DFT results

Formula & Space group & Case & Functional & Remark & Energy of formation [eV] \\
\hline
ZrNbRh6 & P63/mmc & neutral Nb vacancy, 48-atom cell, from the pure elements & HSE06 hybrid DFT & doubtful: it includes the strain energy of another functional's geometry & 6.13 \\
MgSc3Pd12 & P4/mmm & neutral Pd vacancy (site 4 of 5), 32-atom cell, from the pure elements & SOGGA & doubtful: it includes the strain energy of another functional's geometry & 2.04 \\
La2YNi & Pnma & neutral La interstitial, 32-atom cell, from the pure elements & r2SCAN meta-GGA & - & 1.89 \\
Pt$_2$Ag$_3$ & P2/m & neutral V$_{\mathrm{Ag}}$ defect (site 2 of 3), 30-atom host supercell, Pt-rich regime & HSE06 hybrid DFT & doubtful: it includes the strain energy of another functional's geometry & 1.11 \\
ZrTa2C3 & C2/c & neutral H interstitial, 36-atom cell, from the pure elements & HSE06 hybrid DFT & doubtful: it includes the strain energy of another functional's geometry & 1.70 \\
Ba$_2$AgAuAs$_2$ & P-6m2 & neutral V$_{\mathrm{Ba}}$ defect, 24-atom cell, chemical potentials of the pure elements & optB88-vdW & doubtful: it includes the strain energy of another functional's geometry & 4.06 \\
Y$_2$MnCuC & P4/mmm & neutral Cu$_{\mathrm{Mn}}$ defect, 30-atom cell, chemical potentials of the pure elements & r2SCAN+rVV10 & not the ground state & 0.26 \\
Y$_4$SnPTe$_2$ & P2/m & neutral V$_{\mathrm{Sn}}$ defect, 32-atom cell, chemical potentials of the pure elements & DFT (PBEsol) & - & 2.15 \\
Mo$_2$Rh$_5$Co & Amm2 & neutral V$_{\mathrm{Mo}}$ defect (site 2 of 2), 32-atom cell, chemical potentials of the pure elements & optPBE-vdW & doubtful: it includes the strain energy of another functional's geometry & 2.30 \\
CoAu$_2$Cu$_3$Sn$_6$ & P3m1 & neutral V$_{\mathrm{Au}}$ defect (next to 1 Co, 1 Cu and 6 Sn), 36-atom cell, chemical potentials of the pure elements & SevenNet-0 (machine-learned potential) & - & 1.02 \\
Ti$_2$NbTa$_2$C$_5$ & R-3m & neutral V$_{\mathrm{Ta}}$ defect, 40-atom cell, chemical potentials of the pure elements & DFT (PBEsol) & - & 6.11 \\
VNi$_{14}$Ge & P4/mmm & neutral v$_{\mathrm{Ni}}$ defect (site 1 of 5), 32-atom cell, chemical potentials of the pure elements & DFT (PBEsol) & - & 1.53 \\
Fr$_2$PtTe$_2$ & Immm & neutral V$_{\mathrm{Fr}}$ defect, 35-atom cell, chemical potentials of the pure elements & HSE06 hybrid DFT & doubtful: it includes the strain energy of another functional's geometry & 2.11 \\
In$_5$GaP$_3$As$_3$ & Pm & neutral Ga$_{\mathrm{In}}$ defect (site 5 of 5), 24-atom cell, chemical potentials of the pure elements & HSE06 hybrid DFT & doubtful: it includes the strain energy of another functional's geometry & -0.04 \\
CaSc$_2$Pd$_2$ & P4/mbm & neutral V$_{\mathrm{Ca}}$ defect, 30-atom cell, chemical potentials of the pure elements & HSE06 hybrid DFT & doubtful: it includes the strain energy of another functional's geometry & 0.93 \\
Ca$_6$FeN$_5$ & P6$_3$/mcm & neutral N$_{\mathrm{i}}$ defect, 24-atom cell, chemical potentials of the pure elements & r2SCAN meta-GGA & - & 0.16 \\
CdSnAs$_2$ & P-4m2 & neutral As$_{\mathrm{Sn}}$ defect, 32-atom cell, chemical potentials of the pure elements & DFT (PBEsol) & doubtful & 1.06 \\
Sr$_3$FeN$_3$ & P6$_3$/m & neutral Li$_{\mathrm{i}}$ defect, 28-atom cell, chemical potentials of the pure elements & WC & doubtful: it includes the strain energy of another functional's geometry & 1.32 \\
BeGaAlSe$_4$ & I-4 & neutral V$_{\mathrm{Al}}$ defect, 56-atom cell, chemical potentials of the pure elements & r2SCAN+D4 & doubtful: it includes the strain energy of another functional's geometry & 5.39 \\
TiMo$_2$TaSi$_4$ & Pmm2 & neutral V$_{\mathrm{Si}}$ defect (next to 4 Mo, 6 Si, 1 Ta and 1 Ti), 32-atom cell, chemical potentials of the pure elements & r2SCAN meta-GGA & - & 1.90 \\
Mn$_5$Fe$_3$ & Cmmm & neutral N$_{\mathrm{i}}$ defect, 32-atom host supercell, Mn-rich regime & PET-OMat-S (machine-learned potential) & - & -0.71 \\
Fr$_4$IrO$_4$ & C2/m & neutral V$_{\mathrm{Fr}}$ defect (4-fold site), 36-atom cell, chemical potentials of the pure elements & r2SCAN+D3(BJ) & not the ground state; doubtful & 1.54 \\
TaRhCu$_4$ & F-43m & neutral H$_{\mathrm{i}}$ defect, 24-atom cell, chemical potentials of the pure elements & HSE06 hybrid DFT & doubtful: it includes the strain energy of another functional's geometry & 0.29 \\
In$_2$GaAlSb$_4$ & Pm & neutral V$_{\mathrm{Sb}}$ defect (site 7 of 8), 32-atom cell, chemical potentials of the pure elements & HSE06 hybrid DFT & doubtful: it includes the strain energy of another functional's geometry & 2.66 \\
In$_3$Ga$_5$Se$_4$S$_4$ & P1 & neutral V$_{\mathrm{Se}}$ defect (site 1 of 4), 32-atom cell, chemical potentials of the pure elements & SevenNet-0 (machine-learned potential) & doubtful: it includes the strain energy of another functional's geometry & 1.47 \\
RhNiCu$_2$ & R-3m & neutral V$_{\mathrm{Ni}}$ defect, 36-atom cell, chemical potentials of the pure elements & DFT (PBEsol) & - & 1.75 \\
BaCaCu$_2$Si$_2$ & P-3m1 & neutral V$_{\mathrm{Ca}}$ defect, 24-atom cell, chemical potentials of the pure elements & DFT (PBEsol) & - & 3.94 \\
Ga3Al3NAs5 & Pm & neutral Al-on-As antisite (site 1 of 5), 24-atom cell, from the pure elements & r2SCAN+SOC & doubtful: it includes the strain energy of another functional's geometry & 3.42 \\
W$_2$TiMoS$_8$ & Pmm2 & neutral H$_{\mathrm{i}}$ defect, 24-atom cell, chemical potentials of the pure elements & r2SCAN+D3(BJ) & - & -0.12 \\
MgPd$_2$Ag & P4/mmm & neutral Ag$_{\mathrm{Mg}}$ defect, 32-atom cell, chemical potentials of the pure elements & r2SCAN meta-GGA & - & 1.55 \\
SnSi3 & Cm & neutral Cu interstitial, 40-atom cell, Sn-rich & DFT (PBEsol) & doubtful & 0.90 \\
CdZn$_4$Te$_5$ & Cm & neutral V$_{\mathrm{Te}}$ defect (site 2 of 5), 30-atom cell, chemical potentials of the pure elements & DFT (PBEsol) & - & 2.37 \\